Computed values

N1 Ti1, (001) face, 10.6 Å thick film / PW91 (remark: doubtful: it includes the strain energy of another functional's geometry) / surface formation energy 1.25 J/m^2
In1 Sb1, (110) face, 13.9 Å thick film / DFT (LDA) (remark: doubtful: it includes the strain energy of another functional's geometry) / surface formation energy 0.55 J/m^2
Al2 Ni1 Pt1 (space group P21), (100) face, 4.7 Å thick film / DFT-PBEsol / surface formation energy 1.77 J/m^2
MnP-type PdSi (space group Pnma), (010) face, 6.9 Å thick film / PET-OMat-S (machine-learned potential) / surface formation energy 1.20 J/m^2
wurtzite BP (space group P63mc), (11-20) surface, 14.4 Å film / PBE+D4 / surface formation energy 2.12 J/m^2
Mg1 N2 Zr1 (space group R-3m), (11-20) face, 6.4 Å thick film / DFT-PBEsol (remark: doubtful: it includes the strain energy of another functional's geometry) / surface formation energy 2.56 J/m^2
Al5 V2 (space group P4/mbm), (100) face, 9.0 Å thick film / revPBE (remark: doubtful: it includes the strain energy of another functional's geometry) / surface formation energy 1.90 J/m^2
Ho1 S1 (space group Fm-3m), (110) face, 3.9 Å thick film / PET-OMat-S (machine-learned potential) / surface formation energy 0.97 J/m^2
Rh1 Ru1 (space group R-3m), (11-20) face, 4.0 Å thick film / DFT-PBEsol / surface formation energy 3.05 J/m^2
α-Zr, (0001) face, 10.3 Å thick film / ADP (force field) / surface formation energy 0.89 J/m^2 [experimental value: Zr (α (hcp), P63/mmc): mean surface energy = 1.9 J/m²]
CoNiGeSi (space group P21), (100) surface, 4.6 Å film / WC (remark: doubtful: it includes the strain energy of another functional's geometry) / surface formation energy 1.21 J/m^2
Cu1 O2 Sn1 (space group I4mm), (100) face, 3.8 Å thick film / SevenNet-0 (machine-learned potential) / surface formation energy 0.45 J/m^2
Si4 Ta1 W1 (space group C2/m), (100) face, 8.0 Å thick film / DFT-PBE (remark: doubtful: it includes the strain energy of another functional's geometry) / surface formation energy 2.21 J/m^2
Mo1 Si6 W2 (space group C2/m), (100) face, 11.8 Å thick film / MACE-MPA-0 (machine-learned potential) / surface formation energy 2.34 J/m^2
C1 Ge1 Si2 (space group R3m), (11-20) face, 3.5 Å thick film / PET-MAD-S 1.6 (machine-learned potential) / surface formation energy 0.89 J/m^2
HfNi2Si2 (space group I4/mmm), (100) surface, 7.4 Å film / DFT-r2SCAN / surface formation energy 2.44 J/m^2
PdIn2 (space group I4/mmm), (010) surface, 7.3 Å film / DFT-r2SCAN / surface formation energy 0.69 J/m^2
Ni2GeSi (space group Pmn21), (100) surface, 10.1 Å film / DFT-PBEsol / surface formation energy 1.90 J/m^2
gamma''-FeN, (110) face, 7.4 Å thick film / SevenNet-0 (machine-learned potential) / surface formation energy 1.08 J/m^2
Cd1 Te2 Zn1 (space group I-42d), (110) face, 4.5 Å thick film / DFT-PBEsol / surface formation energy 0.26 J/m^2
Ni1 Si2 Ti1 (space group Pmmn), (100) face, 7.7 Å thick film / DFT-PBE (remark: doubtful: it includes the strain energy of another functional's geometry) / surface formation energy 1.22 J/m^2
Hf1 O2 (space group Pca21), (100) face, 5.3 Å thick film / DFT-PBE / surface formation energy 1.14 J/m^2
Co (space group Fm-3m), (111) surface, 4.1 Å film / DFT-r2SCAN / surface formation energy 2.31 J/m^2 [experimental value: Co (Fm-3m): mean surface energy = 1.95 J/m² (solid at melting point)]
Fe2CoAu (space group Pmmm), (110) surface, 4.3 Å film / EAM (force field) / surface formation energy 1.45 J/m^2
hexagonal Na3Sb (space group P63/mmc), (0001) face, 4.8 Å thick film / DFT-PBE / surface formation energy 0.27 J/m^2
C1 Cr2 N1 Nb2 (space group P21/m), (010) face, 4.6 Å thick film / PET-OMat-S (machine-learned potential) / surface formation energy 2.72 J/m^2
TiW2 (space group Fmmm), (100) surface, 4.7 Å film / PET-MAD-S 1.6 (machine-learned potential) / surface formation energy 3.52 J/m^2
Al2 Nb1 Ru1 (space group I-4m2), (100) face, 7.9 Å thick film / DFT-PBE (remark: doubtful: it includes the strain energy of another functional's geometry) / surface formation energy 1.81 J/m^2
chalcopyrite ZnSnAs2 (space group I-42d), (110) face, 6.2 Å thick film / SCAN (remark: doubtful: it includes the strain energy of another functional's geometry) / surface formation energy 0.70 J/m^2
stishovite (SiO2) (space group P42/mnm), (110) face, 6.0 Å thick film / DFT-PBE / surface formation energy 0.76 J/m^2 [experimental value: SiO2 (phase not stated): mean surface energy = 0.307 J/m² (silica)]
O4 Ti1 Zr1 (space group Pc), (010) face, 14.9 Å thick film / SevenNet-0 (machine-learned potential) / surface formation energy 0.93 J/m^2
Sr2N (space group R-3m), (11-20) surface, 3.8 Å film / PET-OMAD-S (machine-learned potential) / surface formation energy 0.31 J/m^2